Simulation summary

DFT (LDA) gives a thin film exposing the (010) face of Al<sub>2</sub>Ga<sub>3</sub>NP<sub>4</sub> (with a thickness of about 8 Å, orientation given in the ordered crystal's own axes) a computed E<sub>gap</sub> of 1.45 eV.
optB86b-vdW gives TaAg4 in I4/m a computed E<sub>gap</sub> of 0.00 eV.
DFT (LDA) predicts that the (10-10) surface plane of intermetallic Pt<sub>2</sub>NiAl<sub>4</sub> in R-3m (3.6 Å slab) has a computed E<sub>gap</sub> of 0.00 eV.
DFT (r2SCAN) predicts that the (001) surface plane of intermetallic Au<sub>2</sub>Cu in I4/mmm (5.5 Å slab) has a computed E<sub>gap</sub> of 0.00 eV.
v2-sregTM gives a thin film exposing the (100) face of intermetallic Y<sub>8</sub>Ti (thickness ≈ 10 Å, indexed as {110} in the underlying cubic cell) a computed E<sub>gap</sub> of 0.00 eV.
DFT (r2SCAN) gives the (101) surface plane of intermetallic ZrRh<sub>5</sub>Al<sub>4</sub> in P4/mmm (8.7 Å slab) a computed E<sub>gap</sub> of 0.00 eV.
DFT (LDA) gives the (11-20) surface plane of Al<sub>3</sub>InP<sub>3</sub>Sb in R3m (6.1 Å slab) a computed E<sub>gap</sub> of 0.19 eV.
DFT (r2SCAN) gives SnGeC3Si7 in Cm a computed E<sub>gap</sub> of 0.00 eV.
HISS predicts that a thin film exposing the (100) face of nickel disulfide (t ≈ 9 Å, outermost S atoms replaced with Te) has a computed E<sub>gap</sub> of 0.00 eV.
BEEF-vdW gives the (010) surface plane of iridium monosilicide in P2<sub>1</sub>/c (11.4 Å slab) a computed E<sub>gap</sub> of 0.00 eV.
optB88-vdW predicts that a thin film exposing the (10-10) face of intermetallic Rh<sub>2</sub>In<sub>2</sub>Sn (with a thickness of about 8 Å, orientation given in the ordered crystal's own axes) has a computed E<sub>gap</sub> of 0.00 eV.
rVV10 predicts that CaSn2S5 in Pmmn has a computed E<sub>gap</sub> of 0.88 eV.
vdW-DF3-opt2 predicts that the (100) surface plane of HgCd<sub>2</sub>S<sub>2</sub>Se in Cmc2<sub>1</sub> (12.6 Å slab) has a computed E<sub>gap</sub> of 0.93 eV.
r2SCAN+rVV10 gives the (100) surface of NiCu2Si in I-4m2 (7.2 Å film) a computed E<sub>gap</sub> of 0.00 eV.
vdW-DF3-opt1 gives indium aluminum selenide (InAlSe<sub>2</sub>) in P-1 a computed E<sub>gap</sub> of 0.59 eV.
DFT (r2SCAN) gives the (010) surface plane of intermetallic Ca<sub>2</sub>In in Pnma (10.6 Å slab) a computed E<sub>gap</sub> of 0.00 eV.
hybrid DFT (HSE06) gives a nanosheet of MnGeTe<sub>3</sub> in R-3 (number of layers: 1) a computed E<sub>gap</sub> of 0.00 eV.
DFT-PBEsol gives the (010) surface plane of SnPb<sub>3</sub>Se<sub>2</sub>Te<sub>2</sub> in Cm (4.4 Å slab) a computed E<sub>gap</sub> of 1.03 eV.
DFT-PBEsol gives the (100) surface of Cu5Zn2Al in I4/mmm (9.3 Å film) a computed E<sub>gap</sub> of 0.00 eV.
hybrid DFT (HSE06) predicts that the (110) surface plane of intermetallic MgTiZn<sub>2</sub> in Fm-3m (8.9 Å slab) has a computed E<sub>gap</sub> of 0.00 eV.
hybrid DFT (HSE06) gives the (101) surface plane of titanium nickel silicide (TiNiSi<sub>2</sub>) in P4/nmm (9.8 Å slab) a computed E<sub>gap</sub> of 0.00 eV.
HSE06+D3 gives a nanosheet of CuTeSeCl in P2<sub>1</sub>/c (3-layer slab) a computed E<sub>gap</sub> of 2.04 eV.
DFT-PBEsol predicts that the (110) surface plane of K<sub>3</sub>BP<sub>2</sub> in C2/c (6.2 Å slab) has a computed E<sub>gap</sub> of 1.39 eV.
r2SCAN+D3(BJ)+SOC predicts that HfTiCu in I4mm has a computed E<sub>gap</sub> of 0.00 eV.